Within PET-OMAD-S+D3(BJ) (machine-learned potential), monoclinic Mo2W2S4Se3Te in Pm (periodic 1/1 multilayer) is found to have a shear modulus (Hill average) of 47.25 GPa, a Young's modulus (Hill average) of 117.5 GPa, a highest zone-centre vibration of the computed cell of 417.1 cm⁻¹ and a Poisson's ratio (Hill average) of 0.244.
A nanosheet of WSeTe (double layer, interlayer rotation 180°, Te at the Se top site) was studied in PBE+D3(BJ), where its lattice constant a equals 3.386 Å, its mean distance to the nearest neighbour equals 2.603 Å, its height between the outermost atoms equals 10.78 Å and its spacing of the two layers' centres equals 7.265 Å.
Within PBE0@PBE, Cd4S2TeSe in Pm (1 + 1 superlattice) is found to have a computed band gap of 1.78 eV.
Rb2Li2SeS in P4mm (1 + 1 superlattice) was studied in HSE06@PBE, where its computed band gap equals 3.50 eV.
Within PET-OMat-S (machine-learned potential), trigonal CoPdNi in P3m1 is found to have a volume of 12.5 Å³ per atom.
Within PBE+rVV10L, WMoSe2Te2 in P3m1 is found to have a hole mass (harmonic mean over directions) of 1.170 m_e.
Within r2SCAN+D3(BJ), a nanosheet of PbI2 (lead diiodide) (bilayer, 180° twist, I on top of I) is found to have an electron affinity of 3.63 eV.
hexagonal SbNbC2 in P6_3mc was studied in PBE+D3(BJ), where its volume equals 17.5 Å³ per atom.
TiNbRe2 in C2/m was studied in r2SCAN, where its mean distance from Ti to its 8 nearest neighbours equals 2.726 Å.
Ag4TiS4 in I-42m was studied in PBE (remark: doubtful: it includes the strain energy of another functional's geometry), where its formation energy equals -0.46 eV per atom.
Within PBE, monoclinic PdBrCl in Cc (periodic 1/1 multilayer) (remark: doubtful: it includes the strain energy of another functional's geometry) is found to have a formation energy of -0.43 eV per atom.
Within PET-OMat-S (machine-learned potential), orthorhombic SnMoNi6 in Pmm2 (periodic 1/1 multilayer) is found to have an elastic Debye temperature of 390.0 K.
Within SCAN, AlGaNAs in Pmm2 (remark: doubtful: it includes the strain energy of another functional's geometry) is found to have a formation energy of -0.45 eV per atom.
Within SevenNet-0 (machine-learned potential), monoclinic Li2TeO3 (lithium tellurite) in Cc is found to have a formation energy of -1.63 eV per atom.
Within PBEsol, orthorhombic Ir4Pd3Au3 in Pmmm (periodic 1/1 multilayer) is found to have a volume of 15.0 Å³ per atom.
Within r2SCAN, a nanosheet of WTe2 (tungsten telluride) is found to have an ionization energy of 4.82 eV.